## Cu₂Ru₄Ta₃Ti₃ (P3̄m1), ε_biax = +2.4% in the (0001) plane
GGA-PBE results
volume: 15.6 Å³ per atom